Calculated properties

* (1 0 0)-oriented Mo2TaW surface [Immm], film thickness 11.1 Å: r²SCAN DOS near E_F (about ±0.2 eV) 0.743 states/eV per atom